Formula & Case & Method & Remark & Free-surface segregation energy from a substitutional site in bulk Cu (negative if bound) (solute at its most stable site on either fracture surface) [eV] \\
\hline
Ta at the Σ7(111) twist GB in fcc Cu & 1 solute atom per 1.16 nm² & r²SCAN & not checked against measurements & -0.25 \\